Simulation summary

At the PBEsol level, Fe5Co4Pt in P4/mmm (+3.6% uniaxial strain along [001]) shows an a of 2.712 Å, a c lattice constant of 15.65 Å, a ρ of 10.24 g/cm3, an avg. NN distance rNN of 2.447 Å, a distance from platinum to the closest atom in its first coordination shell of 2.673 Å and a longest center-to-vertex distance in the Pt coordination polyhedron of 2.712 Å. According to RPA@r2SCAN, YSi2 in P6/mmm has a ΔHf of -0.5 eV per atom. According to TM, In4 P1 in P3̄m1 has a calculated band-gap energy of 0.0 eV. According to r2SCAN, MoAg2 in Immm has a volume of 17 Å^3/atom. According to r2SCAN, B4 Cr3 in Immm has an electronic density of states near the Fermi level (within about 0.2 eV) of 0.602 states/eV per atom. At the PBEsol level, Al3 As1 Ga1 Sb3 in P3m1 (biaxial ε∥ = +1%, (101̄0) plane) shows an elastic strain energy of 1.852 meV atom⁻¹ and a mean in-plane normal stress in the tension-positive convention of 1.099 GPa. According to EAM (force field), Fe3Co2PdNi6 in Pm has a shear modulus (VRH average) of 57.08 GPa, a Young's modulus (Voigt–Reuss–Hill average) of 152.4 GPa, a Hill-averaged Poisson ratio of 0.335, a longitudinal wave velocity of the polycrystalline aggregate of 5.069 km/s, a transverse sound velocity vt of the polycrystalline aggregate of 2.525 km/s and a Debye temperature from elastic constants of 373.7 K. According to MGGAC, B2 Ho1 Ni3 in P6/mmm (remark: not the ground state) has a calculated band-gap energy of 0.0 eV. According to r2SCAN, MoCr4Al in F-43m has a Hill-averaged Poisson ratio of 0.306, a longitudinal wave velocity of the polycrystalline aggregate of 7.266 km/s, a transverse sound velocity vt of the polycrystalline aggregate of 3.839 km/s and a Debye temperature from elastic constants of 548.2 K. At the TASK level, Ge6 H22 N2 O6 P2 in P2₁/c shows a calculated lowest direct bandgap of 4.947 eV. According to PBEsol, Hf1 Pd7 in Fm3̄m (at p = 3 GPa) has a volume of 15 Å^3/atom. According to PET-OMat-S (machine-learned potential), LiScPdNi in F-43m has a volume of 15 Å^3/atom.